First-principles data

Task: estimate the revTPSS result for Au$_3$NbS$_3$Te (space group R3m).
Answer: effective mass of electrons 0.28 mₑ

Q: What does HISS give for Sr$_2$Mn$_2$OSe$_2$F$_2$ (space group I4/mmm)?
A: The effective mass of electrons is 0.55 mₑ.